{"compound": "GaAlSb₂(010) surface", "space_group": "Pmc2₁", "system": "7.6-Å-thick slab", "method": "PBE+D3(BJ)", "electron affinity (EA) [eV]": 3.81}
{"compound": "MgCd₃SnSiO₈", "space_group": "R3m", "method": "r2SCAN meta-GGA", "atomic volume [Å^3/atom]": 12.2}
{"compound": "TiNbMo₂", "space_group": "Imm2", "method": "DFT (PBE)", "B_0 [GPa]": 191}
{"compound": "cuprite (cuprous oxide)", "system": "neutral fluorine at an interstitial site, supercell of 24 atoms, under oxygen-rich conditions", "method": "MS2", "remark": "doubtful: it includes the strain energy of another functional's geometry", "energy of formation [eV]": -1.74}
{"compound": "B2 nickel monoaluminide", "space_group": "Pm-3m", "system": "neutral aluminum monovacancy, 32 atoms/cell", "method": "DFT (PBEsol)", "average outward displacement of the defect's nearest neighbors [Å]": -0.012, "maximum atomic displacement in the host lattice [Å]": 0.030}
{"compound": "ScVB2", "space_group": "P21/m", "method": "DFT (PBEsol)", "atomic volume [Å^3/atom]": 10.7}
{"compound": "ruthenium", "system": "(0001) film, ≈13-Å-thick layer", "method": "LDA (VWN)", "DOS within ~0.2 eV of E_F [states/eV per atom]": 0.967}
{"compound": "Ga₂BSbAs₂(11-20) surface", "space_group": "P3m1", "system": "9.7-Å-thick slab", "method": "r2SCAN meta-GGA", "IP [eV]": 5.00}
{"compound": "PdTe2", "space_group": "Pa-3", "system": "P substituting for Te, 1 in 16", "method": "SevenNet-0 (machine-learned potential)", "remark": "doubtful: it includes the strain energy of another functional's geometry", "substitutional energy [eV]": 0.31}
{"compound": "β-gallium nitride(110) surface", "system": "15.9-Å-thick slab", "method": "HSE06@PBE", "calculated direct band gap [eV]": 2.815, "lab value": "bulk GaN (cubic, F-43m): band gap = 3.3 eV"}
{"compound": "HfTi₅C₃N₃", "space_group": "Pm", "system": "neutral carbon monovacancy (site 2 of 3), 24 atoms/cell", "method": "DFT (PBE)", "average outward displacement of the defect's nearest neighbors [Å]": 0.073, "maximum atomic displacement in the host lattice [Å]": 0.115}
{"compound": "zircon-type thorium germanate(110) surface", "system": "12.8-Å-thick slab", "method": "rVV10", "electron affinity (EA) [eV]": 3.80}
{"compound": "FeSi-type chromium monosilicide(001) surface", "system": "9.1-Å-thick slab", "method": "DFT (PBEsol)", "remark": "doubtful", "mean distance to the closest neighbouring atom [Å]": 2.307, "extent of the slab's atomic coordinates along the surface normal [Å]": 7.696, "shortest nearest-neighbor distance [Å]": 2.219}
{"compound": "W₂Se₃Te", "space_group": "P3m1", "method": "HSE03", "calculated width of the largest electronic gap close to E_F [eV]": 1.045, "calculated energy gap between occupied and unoccupied states [eV]": 1.045}
{"compound": "gamma-copper(I) bromide(110) surface", "space_group": "F-43m", "system": "10.1-Å-thick slab", "method": "PBEsol+D3(BJ)", "calculated direct band gap [eV]": 1.015, "lab value": "bulk CuBr (zincblende, F-43m): band gap = 3.07 eV (4 K, two-photon absorption)"}
{"compound": "InGaN2", "space_group": "P3m1", "system": "(11-20) surface, 5.0 Å film", "method": "DFT-LDA", "electron affinity (EA) [eV]": 4.96}
{"compound": "SnSe₂O₆", "space_group": "Pa-3", "system": "tin-site aluminum, substitution level 1/4", "method": "revTPSS", "net spin magnetic moment per cell [μ_B]": 1, "highest spin magnetic moment among all atomic sites [μ_B]": 0.088}
{"compound": "AuCu3-type MgPd₃", "method": "DFT-LDA", "remark": "doubtful: it includes the strain energy of another functional's geometry", "ΔE_f [eV/atom]": -0.47}
{"compound": "Mn2SSe", "space_group": "P3m1", "system": "(11-20) surface, 8.0 Å film", "method": "vdW-DF2", "remark": "not the ground state; doubtful", "E_vac − E_F [eV]": 4.97}
{"compound": "HfZrO4", "space_group": "P21/m", "system": "(010) surface, 7.1 Å film", "method": "DFT-LDA", "calculated direct band gap [eV]": 3.400}
{"compound": "fluorite-type strontium fluoride(111) surface", "system": "13.3-Å-thick slab", "method": "PW91", "electron affinity (EA) [eV]": 0.66}
{"compound": "In₄GaAlP₆", "space_group": "P1", "system": "neutral gallium-on-indium antisite (site 2 of 4), 36 atoms/cell", "method": "DFT (PBEsol)", "average outward displacement of the defect's nearest neighbors [Å]": -0.140, "maximum atomic displacement in the host lattice [Å]": 0.155}
{"compound": "TaMo₂CrN₄", "space_group": "P3m1", "system": "neutral tantalum-on-chromium antisite, 32 atoms/cell", "method": "rev-vdW-DF2", "remark": "doubtful: a missing or small moment may come from starting with too little spin, or none", "DOS within ~0.4 eV of E_F [states/eV per atom]": 0.368}
{"compound": "wurtzite magnesium oxide", "space_group": "P6₃mc", "method": "HSE06 hybrid DFT", "calculated electronic band gap [eV]": 5.08, "lab value": "MgO (rock-salt, Fm-3m): band gap = 7.8 eV (approximate)"}
{"compound": "Li₄GeSiS₆", "space_group": "Cm", "method": "DFT (PBE)", "a-axis lattice constant [Å]": 6.837, "b-axis length [Å]": 11.77, "c-axis lattice parameter [Å]": 6.114, "density ρ [g/cm³]": 2.165, "mean distance to the closest neighbouring atom [Å]": 2.251, "β (conventional cell) [deg]": 90.34}
{"compound": "α-manganese sulfate", "method": "DFT-LDA", "highest spin magnetic moment among all atomic sites [μ_B]": 4.315, "lab value": "ordered moment = 4.8 μB (orthorhombic, for Mn, 4.2 K)"}
{"compound": "WMoSi4", "space_group": "Cmme", "system": "neutral Mo-on-W antisite, 36-atom cell", "method": "DFT (PBEsol)", "average outward displacement of the defect's nearest neighbors [Å]": -0.003, "maximum atomic displacement in the host lattice [Å]": 0.004}
{"compound": "PdNi", "system": "(100) film, about 13 Å thick ({111} on the underlying cubic axes), with Pt for the outermost Pd", "method": "vdW-DF-C09", "E_vac − E_F [eV]": 5.37}
{"compound": "SnSiO₄", "space_group": "C222₁", "method": "r2SCAN meta-GGA", "remark": "doubtful", "directionally averaged hole effective mass (harmonic mean) [m₀]": 3.935}
{"compound": "NaAg₃Li₄S₄", "space_group": "P-43m", "method": "PET-OMAD-S (machine-learned potential)", "ΔE_f [eV/atom]": -0.80}
{"compound": "InGaAs₂", "space_group": "P3m1", "method": "DFT (PBEsol)", "remark": "doubtful: it includes the strain energy of another functional's geometry", "ΔE_f [eV/atom]": -0.21}
{"compound": "wurtzite AlN", "space_group": "P63mc", "system": "neutral Al vacancy, 36-atom cell", "method": "HSE06@PBE", "calculated width of the largest electronic gap close to E_F [eV]": 3.208, "calculated energy gap between occupied and unoccupied states [eV]": 0.858, "highest spin magnetic moment among all atomic sites [μ_B]": 0.221, "lab value": "undoped AlN (2H, P63mc): band gap = 6.2 eV (300 K)"}